First-principles data

[r2SCAN meta-GGA] NiPt(CN)6 [Fm-3m]: nearest neighbours (C–N) = 1.15 Å, nearest neighbours (Pt–C) = 2.01 Å, nearest neighbours (Ni–N) = 2.04 Å
[r2SCAN meta-GGA] La2Sc2As2O [I4/mmm]: nearest neighbours (Sc–O) = 2.15 Å, nearest neighbours (La–O) = 2.81 Å, nearest neighbours (Sc–As) = 2.91 Å
[r2SCAN meta-GGA] Y2Rh4ZnGa3 [P-4m2]: nearest neighbours (Rh–Ga) = 2.42 Å, nearest neighbours (Rh–Zn) = 2.47 Å, nearest neighbours (Y–Rh) = 3.17 Å
[r2SCAN meta-GGA] Ag6MgS4 [P4_2/nmc]: nearest neighbours (Ag–S) = 2.36 Å, nearest neighbours (Mg–S) = 2.41 Å
[r2SCAN meta-GGA] Co2HfGe [Cmcm]: nearest neighbours (Co–Ge) = 2.40 Å, nearest neighbours (Co–Hf) = 2.73 Å
[r2SCAN meta-GGA] YPtCu [Cmcm]: nearest neighbours (Pt–Cu) = 2.67 Å, nearest neighbours (Y–Pt) = 2.88 Å
[r2SCAN meta-GGA] Hf2CoP2 [P6_3/mmc]: nearest neighbours (Co–P) = 2.19 Å, nearest neighbours (Hf–P) = 2.60 Å
[r2SCAN+U+rVV10] NiFeCl5 [C2/c]: nearest neighbours (Fe–Cl) = 2.21 Å, nearest neighbours (Ni–Cl) = 2.35 Å
[r2SCAN meta-GGA] CaLa2Rh [R-3m]: nearest neighbours (La–Rh) = 2.86 Å, nearest neighbours (Ca–Ca) = 4.12 Å
[r2SCAN meta-GGA] Fr2TaF7 [C2/c]: nearest neighbours (Ta–F) = 1.95 Å, nearest neighbours (Fr–F) = 2.98 Å
[r2SCAN meta-GGA] Y2Ga2Al [Immm]: nearest neighbours (Ga–Ga) = 2.61 Å, nearest neighbours (Ga–Al) = 2.62 Å, nearest neighbours (Y–Ga) = 3.09 Å
[r2SCAN meta-GGA] Fr2RuO2F4 [C2/m]: nearest neighbours (Ru–O) = 1.72 Å, nearest neighbours (Ru–F) = 1.98 Å, nearest neighbours (Fr–F) = 3.18 Å
[r2SCAN+rVV10] KNaTlSb [F-43m]: nearest neighbours (K–Na) = 3.41 Å, nearest neighbours (K–Tl) = 3.41 Å, nearest neighbours (Na–Sb) = 3.41 Å
[r2SCAN+rVV10] Ga2ZrCl6 [P21/c]: nearest neighbours (Zr–Cl) = 2.46 Å, nearest neighbours (Ga–Cl) = 2.91 Å
[r2SCAN+rVV10] Rb3Ta2NCl10 [I4/mmm]: nearest neighbours (Ta–N) = 1.85 Å, nearest neighbours (Ta–Cl) = 2.39 Å, nearest neighbours (Rb–Cl) = 3.31 Å
[r2SCAN+rVV10] BaGaBi2 [C2/c]: nearest neighbours (Ga–Bi) = 2.78 Å, nearest neighbours (Ba–Ga) = 3.57 Å
[r2SCAN meta-GGA] PdPt4B [C2/c]: nearest neighbours (Pt–B) = 2.10 Å, nearest neighbours (Pd–Pt) = 2.72 Å
[r2SCAN meta-GGA] Ti2TaGe [P4/mmm]: nearest neighbours (Ti–Ge) = 2.75 Å, nearest neighbours (Ti–Ta) = 2.81 Å
[r2SCAN meta-GGA] Ti5Ta2Nb5 [C2/m]: nearest neighbours (Nb–Nb) = 2.78 Å, nearest neighbours (Ta–Nb) = 2.78 Å, nearest neighbours (Ti–Nb) = 2.80 Å, nearest neighbours (Ti–Ti) = 2.83 Å
[r2SCAN meta-GGA] Rb4PtSi2O7 [P-1]: nearest neighbours (Si–O) = 1.59 Å, nearest neighbours (Pt–O) = 2.06 Å, nearest neighbours (Rb–O) = 2.80 Å
[r2SCAN+U] Mn2UPuO8 [Cmmm]: nearest neighbours (Mn–O) = 1.95 Å, nearest neighbours (U–O) = 1.98 Å, nearest neighbours (Pu–O) = 1.99 Å
[r2SCAN meta-GGA] UCoGa5 [P4/mmm]: nearest neighbours (Co–Ga) = 2.46 Å, nearest neighbours (Ga–Ga) = 2.56 Å, nearest neighbours (U–Ga) = 2.98 Å
[r2SCAN+U] NaTi2(P2O7)2 [P1]: nearest neighbours (P–O) = 1.51 Å, nearest neighbours (Ti–O) = 1.92 Å, nearest neighbours (Na–O) = 2.33 Å
[r2SCAN meta-GGA] Sr2Ir4ZnGe3 [P-4m2]: nearest neighbours (Ir–Ge) = 2.49 Å, nearest neighbours (Ir–Zn) = 2.52 Å, nearest neighbours (Sr–Ir) = 3.24 Å
[r2SCAN meta-GGA] Sc4Ru2PtSn [R-3m]: nearest neighbours (Sc–Pt) = 2.74 Å, nearest neighbours (Sc–Ru) = 2.79 Å, nearest neighbours (Sc–Sn) = 2.90 Å
[r2SCAN meta-GGA] La3TiAl8 [R3m]: nearest neighbours (Al–Al) = 2.76 Å, nearest neighbours (La–Al) = 3.22 Å, nearest neighbours (Ti–Al) = 3.23 Å
[r2SCAN+U] CaCu3Mn3RuO12 [R-3]: nearest neighbours (Mn–O) = 1.92 Å, nearest neighbours (Cu–O) = 1.93 Å, nearest neighbours (Ru–O) = 1.95 Å, nearest neighbours (Ca–O) = 2.57 Å
[r2SCAN+U] LaNiNpO6 [P-31c]: nearest neighbours (Np–O) = 2.01 Å, nearest neighbours (Ni–O) = 2.07 Å, nearest neighbours (La–O) = 2.44 Å
[r2SCAN meta-GGA] Li3CeP2 [P-3m1]: nearest neighbours (Li–P) = 2.52 Å, nearest neighbours (Li–Li) = 2.61 Å, nearest neighbours (Ce–P) = 3.01 Å
[r2SCAN meta-GGA] Y2Rh2ZnAl [Ibam]: nearest neighbours (Rh–Al) = 2.53 Å, nearest neighbours (Rh–Zn) = 2.65 Å, nearest neighbours (Y–Rh) = 2.91 Å
[r2SCAN+U] NaTlPuCl6 [P-31c]: nearest neighbours (Pu–Cl) = 2.61 Å, nearest neighbours (Na–Cl) = 2.80 Å, nearest neighbours (Tl–Cl) = 3.20 Å
[r2SCAN meta-GGA] CaTiIr2Al [I-4m2]: nearest neighbours (Ir–Al) = 2.53 Å, nearest neighbours (Ti–Ir) = 2.53 Å, nearest neighbours (Ca–Ir) = 3.17 Å